DFT results

DFT-HSE06 run on interstitial H near the interface of Al2O3 on cation-terminated In0.5Ga0.5As(001), 0.4 Å into the amorphous Al2O3 from interface 1, the upper cation-terminated (001) face of In0.5Ga0.5As against Al2O3, bonded to 1 O at charge +1, bonded to 1 In at charge -1 (remark: one site in one model; one charge is only metastable; the H stays a proton, with its electrons on the stack's own atoms; a charge may be bound only by the small cell; this method missed its lab check) finished: thermodynamic charge transition level ε(+1/0) referenced to the In0.5Ga0.5As valence band maximum = 1.50 eV, energy from the +1/0 defect transition level up to the In0.5Ga0.5As CBM = -0.98 eV, (+1/0) charge transition level above the VBM of amorphous Al2O3 = 3.84 eV, CTL (+1/0) depth below the a-Al2O3 CBM = 1.59 eV